PBE gives TaSi3C4 in Pm (at 3 GPa) a DOS near E_F (about ±0.2 eV) of 0.303 states/eV per atom.
PBE+D3 gives a freestanding sheet of LaI2 (biaxially strained in plane by +1.6%) a DOS near E_F (about ±0.2 eV) of 0.438 states/eV per atom, an energy relative to the unstrained structure of 5.197 meV/atom and an average in-plane stress (tensile positive) of 1.003 N/m.
PBEsol gives PbSi4C4Sn in No. 156 (biaxially strained by +2.4% in the (0001) plane) a DOS near E_F (about ±0.2 eV) of 0.192 states/eV per atom.
PBE gives Si2C3 in No. 160 (at 6 GPa) a DOS near E_F (about ±0.2 eV) of 0.064 states/eV per atom.